Calculated properties

## wurtzite AlN co-doped with Zn (16.7% of cation sites) and V (8.33% of cation sites), cell and ions relaxed to zero stress, single Al₃₆Zn₈V₄N₄₈ SQS cell
GGA-PBEsol results
remark: the gap is narrow, which makes responses unsure
static permittivity perpendicular to c (at fixed strain): 10.43
static permittivity along c (at fixed strain): 12.54

## Ru(CH₂CHCH₂)₂* + H* → Ru(CH₂CHCH₂)* + CH₃CHCH₂* step on the (0001) surface of Ru
harmonic transition-state theory on RPBE//rev-vdW-DF2 results
remark: the barrier may be far too high, as the path may not begin at the reactant's lowest pose
log10 of the forward rate constant in s⁻¹ (200 °C, per site at unit coverages): 1.0
log10 of the forward rate constant in s⁻¹ (300 °C, per site at unit coverages): 3.3
log10 of the forward rate constant in s⁻¹ (400 °C, per site at unit coverages): 4.9
log10 of the backward rate constant in s⁻¹ (300 °C, per site at unit coverages): -0.7